Computed values

At the DFT (LDA) level, AgAuS$_2$ (silver gold sulfide) [C2/m] shows a mean density of states in a window of roughly ±0.2 eV centred on E$_F$ of 0.149 states/eV per atom. According to HISS, intermetallic HfPtAl [P6$_3$/mmc] has a mean density of states in a window of roughly ±0.2 eV centred on E$_F$ of 0.556 states/eV per atom. At the DFT-r2SCAN level, Pb$_5$SnTe$_6$ (lead tin telluride) [C2/m] (+2.25% biaxial strain in the (100) plane) shows a total energy per atom referenced to zero strain of 6.608 meV/atom and an average in-plane normal stress (+ tensile, − compressive) of 1.339 GPa. At the DFT-HSE06 level, Mg$_2$CaNP [P4/mmm] shows a ρ$_{calc}$ of 2.694 g/cm^3, an average distance from each atom to its closest neighbor of 2.317 Å, a lattice parameter along the a axis of 4.179 Å, a unit-cell edge length c of 4.718 Å and an average distance from the P site to its 12 nearest neighbors of 3.086 Å. According to DFT-PBEsol, LiAgTa$_2$Se$_6$ (lithium silver tantalum selenide) [R3] has a formation enthalpy of -0.6 eV atom⁻¹. At the vdW-DF3-opt1 level, SnGeAs$_2$ [I$\bar{4}$2d] shows a mean density of states in a window of roughly ±0.4 eV centred on E$_F$ of 0.344 states/eV per atom. In the lab, Re3Si (phase not stated) shows a formation enthalpy of -12.6 kcal/mol, or -0.137 eV/atom (298 K). At the TM level, Re$_3$Si (rhenium silicide) [Pm$\bar{3}$n] shows a formation enthalpy of 0.2 eV atom⁻¹. According to LAK, intermetallic Ta$_2$NbAu$_6$ [R$\bar{3}$m] has a mean density of states in a window of roughly ±0.4 eV centred on E$_F$ of 0.320 states/eV per atom.